Calculated properties

Formula; Space group; Functional; Result
MnSb2O6; C2/m; r2SCAN+U; "nearest neighbours (Sb–O) 1.88 Å; nearest neighbours (Mn–O) 2.02 Å"
Cu7Cd4As; Pnnm; r2SCAN; "nearest neighbours (Cu–As) 2.45 Å; nearest neighbours (Cu–Cu) 2.47 Å; nearest neighbours (Cu–Cd) 2.76 Å"
double perovskite Bi2FeCrO6; -; r2SCAN+U; "nearest neighbours (Cr–O) 1.97 Å; nearest neighbours (Fe–O) 1.97 Å; nearest neighbours (Bi–O) 2.29 Å"
CsCu3TiSe4; P21/m; r2SCAN+rVV10; "nearest neighbours (Ti–Se) 2.34 Å; nearest neighbours (Cu–Se) 2.41 Å; nearest neighbours (Cs–Se) 3.59 Å"
Na2TmSbS4; P2/m; r2SCAN; "nearest neighbours (Tm–S) 2.71 Å; nearest neighbours (Sb–S) 2.75 Å; nearest neighbours (Na–S) 2.88 Å"
La4AuO7; C2/m; r2SCAN; "nearest neighbours (Au–O) 2.07 Å; nearest neighbours (La–O) 2.30 Å"
NiZnGa; Pmmm; r2SCAN; "nearest neighbours (Ni–Ga) 2.41 Å; nearest neighbours (Ni–Zn) 2.47 Å"
Mg3Ni4Ge4; Immm; r2SCAN; "nearest neighbours (Ni–Ge) 2.35 Å; nearest neighbours (Mg–Ge) 2.70 Å"